Pb2Sn3O8 (space group C2/m), on the lattice of Ca2Sn3O8 by DFT-r2SCAN => elastic Debye temperature θ_D 255.7 K
NiAs-type BaO (space group P63/mmc) by DD-r2SCANH => calculated VBM–CBM gap 4.54 eV; vs measured: BaO (rocksalt, Fm-3m): band gap 4.0 eV
ordered AlP0.4As0.6 (space group I-4m2) by DFT-PBEsol => formation enthalpy -0.48 eV per atom
SmNiSi (space group I41md) by DFT-PBEsol => net magnetic moment μ 1.87 Bohr magnetons per atom
In4AuPdLa12 (space group P-62m) by PET-OMat-S (machine-learned potential) => formation enthalpy -0.43 eV per atom
PbSi4C4Sn (space group Cm) by DFT-r2SCAN => mean density of states in a window of roughly ±0.2 eV centred on E_F 0.134 states/eV per atom
A15 SnNb3, (110)-plane biaxial strain: -3% by DFT-r2SCAN (remark: doubtful: the cells may differ in a second way, such as a distortion that only some of them made, so their differences needn't come from the stated change) => mean density of states in a window of roughly ±0.2 eV centred on E_F 1.079 states/eV per atom
Ba2NaO6At (space group Fm-3m), uniaxially strained by -3.6% along [001] by DFT-PBEsol => calculated VBM–CBM gap 1.08 eV